When a W-on-In substitution in wurtzite InN (P63mc) (q = +3, defect density 1×10²⁰ cm⁻³, without phonon-carrier scattering, orientational average) is calculated with r2SCAN + T-matrix and Boltzmann transport (remark: this method missed its lab check on dopants that give free carriers; the defect's scattering is probably a little low), the reduction in lattice thermal conductivity at 300 K is 57 % and the increase in thermal resistivity at 300 K is 11 m K/kW. We ran PBEsol (partly with r2SCAN force constants) + T-matrix and Boltzmann transport on a Pt-on-Ga substitution in rhombohedral GaInO4Zn (R3m) (1×10²⁰ cm⁻³ of off-center platinum in the -1 charge state, ordered host model, no scattering by free electrons or holes, mean over crystal directions) (remark: the same calculation in r2SCAN missed its lab check on dopants that give free carriers; the defect's scattering is probably a little low; the real, disordered material conducts heat much less well; probably a little high, from the phonon mesh) and found that its reduction in lattice thermal conductivity at 300 K is 30 % and its increase in thermal resistivity at 300 K is 18 m K/kW. We ran HSE06 (partly with r2SCAN force constants) + T-matrix and Boltzmann transport on interstitial B in zinc-blende GaAs (F-43m) (charge -1, no free-carrier scattering, 1e20 defects/cm³) (remark: the same calculation in r2SCAN missed its lab check on dopants that give free carriers; the defect's scattering is probably a little low; from a small supercell, whose images affect the defect strongly) and found that its reduction in lattice thermal conductivity at 300 K is 64 % and its increase in thermal resistivity at 300 K is 39 m K/kW. We ran r2SCAN + T-matrix and Boltzmann transport on an O-on-Sb substitution in zinc blende AlSb (1E20 defects/cm3 of charge +1, O relaxes away from the ideal site, phonon scattering by carriers not included) (remark: this method missed its lab check on dopants that give free carriers; the defect's scattering is probably a little low) and found that its reduction in lattice thermal conductivity at 300 K is 78 % and its increase in thermal resistivity at 300 K is 55 m K/kW.